Simulation summary

Mo(C6H6)2/Si2H6 thermal ALD process for MoSi2 on Si-terminated hexagonal MoSi2(10-11), doses: 10 Pa for 2 s then 100 Pa for 10 s, with 5 s purges | a mean-field microkinetic model on optB88-vdW//rev-vdW-DF2 (worse than guessing on published processes) (remark: this model missed its lab check; the model has no sink for the precursor's carbon, so any that stays limits growth; no growth of MoSi2; that may be false, as this functional puts deposition too far uphill; the lack of growth may be false, as a ligand can't leave in the model) | net Mo growth per cycle (100 °C): 0.00 atoms/nm² | net Si growth per cycle (100 °C): 0.00 atoms/nm²
thermal ALD of Mo on Mo(321) from Mo(PhEt)2, then NH3, doses: 10 Pa for 2 s then 100 Pa for 10 s, with 5 s purges, PhEt: ethylbenzene | a mean-field microkinetic model on optB88-vdW//rev-vdW-DF2 (worse than guessing on published processes) (remark: this model missed its lab check; every site acts as a step edge in the model; the precursor already loosens a ligand as it lands; the model has no sink for the precursor's carbon, so any that stays limits growth; saturation is unsure, as dense layers rebuild the surface; no growth of Mo, with solid MoN favoured; that may be false, as this functional puts deposition too far uphill; the lack of growth may be false, as a ligand can't leave in the model) | net Mo growth per cycle (100 °C): 0.00 atoms/nm²
thermal ALD of Mo5Si3 on Si-terminated Mo5Si3(110) from MoBr4, then Si2Cl6, then H2, doses: 10 Pa for 2 s then 100 Pa for 10 s then 100 Pa for 10 s, with 5 s purges | a mean-field microkinetic model on r2SCAN+rVV10//rev-vdW-DF2 (worse than guessing on published processes) (remark: this model missed its lab check; growth from the precursor alone may be false; some by-products' volatility is assumed; no growth of Mo5Si3; that may be false, as this functional puts deposition too far uphill) | net Mo growth per cycle (300 °C): 0.00 atoms/nm² | net Si growth per cycle (300 °C): 0.00 atoms/nm²